Q: What does GGA-PBEsol give for rhombohedral BiBaO<sub>3</sub> (R-3)?
A: The E<sub>form</sub> is -1.94 eV/atom.

Q: What does r²SCAN give for Cu substituting for Fe (site 1 of 2) in Fe3Pd5 (P4/mmm) (16.7% Cu)?
A: The average DOS within approximately ±0.4 eV of the Fermi level is 0.608 states/eV per atom, the spin polarization near E<sub>F</sub> is -53.50 %, the net spin magnetization integrated over the cell is 18.88 Bohr magnetons and the maximum atom-resolved spin moment is 3.443 Bohr magnetons.

Task: estimate the GGA-PBEsol result for the (10-11) surface of Cu7Al6 (R-3m) (12.4 Å film).
Answer: average DOS within approximately ±0.2 eV of the Fermi level 0.288 states/eV per atom

Q: What does mBEEF give for Fe<sub>2</sub>HoB<sub>2</sub> (I4/mmm)?
A: The net spin moment is 1.14 μB/atom.

Q: What does GGA-PBEsol give for the neutral V<sub>Ge</sub> defect in SnGe<sub>2</sub>SiO<sub>8</sub> (Cmmm) (calculated in a cell of 24 atoms)?
A: The net spin magnetization integrated over the cell is 3.962 Bohr magnetons and the maximum atom-resolved spin moment is 0.485 Bohr magnetons.

Q: What does v2-sregTM give for the (101) facet of In<sub>4</sub>Pt (P4/nbm) (d<sub>slab</sub> = 4.3 Å)?
A: The electron work function is 4.12 eV.

Q: What does r²SCAN give for the Ag<sub>In</sub> defect in rock-salt InP (3.7% Ag doping) (remark: doubtful)?
A: The average DOS within approximately ±0.4 eV of the Fermi level is 0.388 states/eV per atom.

Q: What does TM give for Ga<sub>3</sub>IrY<sub>2</sub> (P6<sub>3</sub>/mmc) (remark: doubtful: it includes the strain energy of another functional's geometry)?
A: The E<sub>form</sub> is -0.82 eV/atom.

Q: What does TM give for the (11-20) surface of AuSn2Sb (R-3m) (6.3 Å film)?
A: The electron work function is 4.26 eV.

Q: What does RS-DDH give for the neutral H<sub>i</sub> defect in MnKSbCl<sub>6</sub> (P312) (calculated in a cell of 27 atoms)?
A: The theoretical maximum gap around the Fermi energy is 4.451 eV, the theoretical ε(lowest unoccupied) − ε(highest occupied) is 4.451 eV, the net spin magnetization integrated over the cell is 14 Bohr magnetons and the maximum atom-resolved spin moment is 4.579 Bohr magnetons.

Q: What does HSE06 give for Cu<sub>4</sub>MnZr (F-43m)?
A: The theoretical band gap is 0.00 eV.

Q: What does SG4 give for Sn<sub>2</sub>Mg<sub>2</sub>Sr (P4/nmm)?
A: The average DOS within approximately ±0.4 eV of the Fermi level is 0.239 states/eV per atom.

Task: estimate the GGA-PBEsol result for the (100) facet of Cu<sub>3</sub>Ag<sub>4</sub> (C2/m) (d<sub>slab</sub> = 9.4 Å).
Answer: surface energy 1.29 J m⁻²

Task: estimate the GGA-PBEsol result for PdNbTi<sub>2</sub> (P4/mmm).
Answer: average DOS within approximately ±0.2 eV of the Fermi level 0.844 states/eV per atom, Fermi-surface average of v<sub>F</sub> 3.669 10⁵ m/s, arithmetic mean of the Voigt and Reuss shear moduli 54.58 GPa, Hill Young's modulus E<sub>H</sub> 146.8 GPa, elastic stiffness c11 209.8 GPa and elastic stiffness c12 155.0 GPa

Task: estimate the optB88-vdW result for the Li<sub>Ag</sub> defect in InAg<sub>4</sub> (I4/m) (25% Li doping).
Answer: average DOS within approximately ±0.4 eV of the Fermi level 0.274 states/eV per atom

Q: What does r²SCAN give for the neutral V<sub>Te</sub> defect (site 2 of 5) in Zn<sub>5</sub>HgSeTe<sub>5</sub> (Cm) (calculated in a cell of 36 atoms)?
A: The average nearest-neighbor outward relaxation at the defect site is -0.243 Å and the max. displacement of host atoms is 1.342 Å.

Q: What does HSE06 give for Ag<sub>6</sub>Au<sub>2</sub>Fe (P-1)?
A: The net spin moment is 0.39 μB/atom.

Task: estimate the HSE06 result for the Cd<sub>Mg</sub> defect in GaPt<sub>2</sub>Mg (I4/mmm) (site fraction 1/8).
Answer: average DOS within approximately ±0.4 eV of the Fermi level 0.199 states/eV per atom

Task: estimate the GGA-PBEsol result for PtScO<sub>4</sub> (P-1).
Answer: average DOS within approximately ±0.4 eV of the Fermi level 0.505 states/eV per atom

Q: What does LDA give for the (001) surface of ZrS2 (Fd-3m) (12.9 Å film)?
A: The electron affinity (EA) is 5.62 eV.

Q: What does GGA-PBEsol give for Mo substituting for Hf in Hf2Zr3CrN6 (P-3m1) (1 in 6) (remark: doubtful)?
A: The net spin magnetization integrated over the cell is 5.724 Bohr magnetons.

Task: estimate the GGA-PBEsol result for the (010) facet of GaZnAgSe<sub>3</sub> (Cm) (d<sub>slab</sub> = 10.0 Å).
Answer: theoretical band gap 1.31 eV

Q: What does GGA-PBEsol give for the Ni<sub>Cu</sub> defect in CuPdF<sub>6</sub> (R-3) (site fraction 1/4)?
A: The average DOS within approximately ±0.4 eV of the Fermi level is 0.346 states/eV per atom, the spin polarization near E<sub>F</sub> is -85.08 %, the net spin magnetization integrated over the cell is 5 Bohr magnetons and the maximum atom-resolved spin moment is 1.593 Bohr magnetons.

Q: What does GGA-PBEsol give for the (110) facet of Pt<sub>3</sub>RuY<sub>4</sub> (P4/mmm) (d<sub>slab</sub> = 4.8 Å)?
A: The electron work function is 3.01 eV.